Simulation summary

[r2SCAN] L12 Al3Sc (Pm-3m), Cr on Al's site (remark: not checked against measurements): slope of the formation energy with tensile strain under uniaxial stress along [100] (maximum over orientations) = -8 meV/%